Calculated properties

| Compound | Space group | Case | Method | Result |
|---|---|---|---|---|
| TiNb5 | C2/m | - | r²SCAN | density of states within about 0.4 eV of the Fermi level 1.409 states/eV per atom |
| CaMg6Y | P4/mmm | Zn incorporated on the Mg sublattice (site 1 of 2), 1-in-24 replacement | MS0 | density of states within about 0.4 eV of the Fermi level 0.657 states/eV per atom |
| CaLaPd5As2 | P4/mmm | neutral Pd-site vacancy (12-fold site), supercell size: 36 atoms | MGGAC | density of states within about 0.4 eV of the Fermi level 0.367 states/eV per atom |
| NbMo2ReS8 | Pmm2 | N incorporated on the S sublattice (next to 1 Mo and 2 Nb), 1-in-16 replacement | HSE12s+SOC | density of states within about 0.4 eV of the Fermi level 0.229 states/eV per atom |
| FeBi2 | I4/mcm | Sn incorporated on the Bi sublattice, 1-in-16 replacement | rMS-RPBEl | density of states within about 0.4 eV of the Fermi level 0.661 states/eV per atom; spin polarisation near the Fermi level -44.16 %; largest spin moment on one atom 2.643 μB |
| Mg5Y6Bi | Immm | neutral Mg vacancy (site 2 of 3), 24-atom cell | r²SCAN+SOC | density of states within about 0.4 eV of the Fermi level 0.894 states/eV per atom |
| Sc2CoSi2 | P4/mbm | neutral Si vacancy, 30-atom cell | r²SCAN+rVV10 | density of states within about 0.4 eV of the Fermi level 0.742 states/eV per atom |
| TiPdIn | P-62m | - | DFT-LDA | density of states within about 0.4 eV of the Fermi level 0.734 states/eV per atom |
| Hf3Sn2Se5Te5 | P1 | neutral Te-site vacancy (site 3 of 5), supercell size: 30 atoms | optB88-vdW | density of states within about 0.4 eV of the Fermi level 0.251 states/eV per atom |
| La6Ge3I5 | P-1 | neutral La-site vacancy (next to 4 Ge and 2 I), supercell size: 28 atoms | HSE | density of states within about 0.4 eV of the Fermi level 0.246 states/eV per atom |
| Zr3TiMo2N6 | P-1 | - | MS-B86bl | density of states within about 0.4 eV of the Fermi level 0.393 states/eV per atom |
| Sc3Ru3Ge2Si | P-62m | - | r²SCAN+rVV10 | density of states within about 0.4 eV of the Fermi level 0.274 states/eV per atom |
| simple cubic Po | - | - | r²SCAN | density of states within about 0.4 eV of the Fermi level 0.569 states/eV per atom; shear modulus (Hill average) 10.94 GPa; Young's modulus (Hill average) 30.55 GPa; elastic constant C11 99.14 GPa; elastic constant C12 24.19 GPa; elastic constant C44 3.16 GPa |
| Mo2GaC MAX phase | P63/mmc | - | DFT-LDA | density of states within about 0.4 eV of the Fermi level 0.581 states/eV per atom |
| Ti2Ni | Fd-3m | - | rMS-RPBEl | density of states within about 0.4 eV of the Fermi level 1.275 states/eV per atom |
| MoAs2 | C2/m | Al incorporated on the Mo sublattice, 1-in-12 replacement | OFR2 | density of states within about 0.4 eV of the Fermi level 0.412 states/eV per atom |
| Ti6MoCo5 | Immm | - | OFR2 | density of states within about 0.4 eV of the Fermi level 0.679 states/eV per atom; spin polarisation near the Fermi level 42.95 %; largest spin moment on one atom 0.973 μB |
| TaMoS4 | R3m | neutral S-site vacancy (site 4 of 4), supercell size: 24 atoms | rVV10 | density of states within about 0.4 eV of the Fermi level 0.481 states/eV per atom |
| VRuGa | I4mm | - | SCAN+rVV10 | density of states within about 0.4 eV of the Fermi level 0.585 states/eV per atom |
| Sr2PtNi3Ge4 | P-4m2 | neutral Ge-site vacancy (site 2 of 3), supercell size: 30 atoms | HSE12 | density of states within about 0.4 eV of the Fermi level 0.414 states/eV per atom |
| monoclinic BaBiO3 | C2/m | Ag incorporated on the Bi sublattice (site 1 of 2), 1-in-6 replacement | WC | density of states within about 0.4 eV of the Fermi level 0.117 states/eV per atom |
| rock-salt ZrC | Fm-3m | Rh substituting for Zr, 1 in 16 | optB88-vdW | density of states within about 0.4 eV of the Fermi level 0.263 states/eV per atom |
| CaTaAs2 | R-3m | - | DFT-LDA | density of states within about 0.4 eV of the Fermi level 0.466 states/eV per atom |
| Hf2ZrCo | Cmc21 | - | DFT-LDA | density of states within about 0.4 eV of the Fermi level 1.185 states/eV per atom |